Calculated properties

[DFT-HSE06] NaBa₂RuO₆, slab model of the (110) surface, about 12 Å thick (remark: doubtful): electron affinity = 5.05 eV
[DFT-r2SCAN] monoclinic BeCuGaSe₃ [Cm, No. 8]: formation energy = -0.67 eV/atom
[DFT-r2SCAN] monoclinic Sn₃Si₄C₃ [Cm, No. 8], neutral C-on-Si antisite (C(Si)) (next to 4 Si), 30-atom cell: density of states within about 0.4 eV of the Fermi level = 0.210 states/eV per atom
[PET-OMAD-S (machine-learned potential)] orthorhombic TiMoSi [Pnma, No. 62], (0 0 1) surface plane, 8.0 Å film: surface energy = 2.53 J/m2
[DFT-HSE06] tetragonal Cs₂ThBr₅I [I4mm, No. 107], neutral I self-interstitial (Iᵢ), 36-atom cell: largest shift of a host atom = 0.892 Å
[rVV10] monoclinic RhBr₃ [C2/m, No. 12], atomically thin sheet, 1 layer: hole mass (harmonic mean over directions) = 2.780 m_e
[DFT-PBEsol] FeSn, slab model of the (101̄1) surface, about 8 Å thick, with Pb for the outermost Sn: density of states within about 0.2 eV of the Fermi level = 0.939 states/eV per atom, spin polarisation near the Fermi level = -38.45 %, largest spin moment on one atom = 2.380 μB
[SevenNet-0 (machine-learned potential)] MgZn6Ga2 [Immm]: volume = 17.0 Å³/atom
[DFT-PBEsol] Ge₃C, slab model of the (112̄0) surface, about 7 Å thick ({110} on the underlying cubic axes), with Sn for the outermost Ge: work function = 4.25 eV
[DFT-r2SCAN] Y2CoMnO6 [P21/c], (010) surface, 5.6 Å film: ionization potential = 5.34 eV
[DFT-r2SCAN] monoclinic Hf₂CoNiGe₄ [Pm, No. 6]: volume = 15.4 Å³/atom
[DFT-HSE06] monoclinic FePdNi₄ [C2/m, No. 12], (1 1 0) surface plane, 9.6 Å film (remark: doubtful: it includes the strain energy of another functional's geometry): surface energy = 1.76 J/m2
[r2SCAN+SOC] orthorhombic Y₂AgSe [Cmcm, No. 63], (1 1 0) surface plane, 3.9 Å film: work function = 2.90 eV
[HISS] tetragonal MgCoGe [P4/nmm, No. 129], (1 0 0) surface plane, 5.8 Å film: work function = 4.12 eV
[DFT-PBEsol] monoclinic Co₆Cu [C2/m, No. 12]: density of states within about 0.2 eV of the Fermi level = 1.037 states/eV per atom, spin polarisation near the Fermi level = -69.94 %, shear modulus (Hill average) = 104.2 GPa, Young's modulus (Hill average) = 271.4 GPa, largest spin moment on one atom = 1.654 μB, Poisson's ratio (Hill average) = 0.302
[vdW-DF2] tetragonal ZrTaIr₂ [P4/mmm, No. 123], Ir-site Ru (Ru(Ir)), 1 in 16 (remark: doubtful: it includes the strain energy of another functional's geometry): substitution energy = 0.47 eV
[DFT-HSE06] rhombohedral CaZnPH [R3̄m, No. 166], (112̄0) surface plane, 4.0 Å film: calculated smallest direct gap = 2.895 eV
[DFT-r2SCAN] orthorhombic WPd₃ [Pmmn, No. 59], (1 0 0) surface plane, 9.0 Å film: surface energy = 2.04 J/m2
[PET-OMAD-S (machine-learned potential)] monoclinic Ba₂SnTe₃ [C2/c, No. 15], (0 0 1) surface plane, 18.1 Å film: surface energy = 0.30 J/m2
[HISS] FrK2As [Fm-3m], (110) surface, 5.9 Å film: calculated band gap = 0.40 eV
[DFT-PBEsol] tetragonal Na₂CrO₄ [I4̄2m, No. 121], (1 0 0) surface plane, 11.0 Å film: ionization potential = 6.58 eV
[DFT-HSE06] BeP2 [C2/c], Co substituting for P (site 1 of 5), 1 in 48 (remark: doubtful: the step to a band edge, which was taken from another method's bands, may not hold here): calculated widest gap near the Fermi level = 1.442 eV, calculated gap between filled and empty levels = 1.442 eV
[DFT-r2SCAN] orthorhombic InCu₃Ga₄O₈ [Pmm2, No. 25], neutral In-on-Ga antisite (In(Ga)) (site 1 of 2), 32-atom cell: mean outward shift of the defect site's first shell of neighbours = 0.114 Å, largest shift of a host atom = 0.126 Å
[r2SCAN+SOC] rhombohedral Sr₃CaMgIn₃ [R3m, No. 160] (remark: doubtful: it includes the strain energy of another functional's geometry): formation energy = -0.44 eV/atom